DFT results

Compound & Symmetry & Method & Number of 4d electrons per rhodium atom in filled states & Occupied Rh 4d band centre relative to EF [eV] & Number of 2p electrons per boron atom in filled states & Occupied B 2p band centre relative to EF [eV] \\
\hline
Ca2RhB10 & Pbam & DFT-r2SCAN & 8.1 & -2.68 & 2.6 & -4.13 \\